DFT results

MgBe5B4O12 (space group P2/m) was studied in PBEsol (remark: doubtful: the cell and its end members may not have kept one structure), where its energy relative to the composition-weighted average of Mg₃B₂O₆ and Be₃B₂O₆ in their Pnnm forms equals 55.26 meV/atom. MgBe₂B₂O₆ (space group #58) was studied in r2SCAN (remark: doubtful: it includes the strain energy of another functional's geometry), where its energy relative to the composition-weighted average of Mg₃B₂O₆ and Be₃B₂O₆ in their Pnnm forms equals 97.89 meV/atom.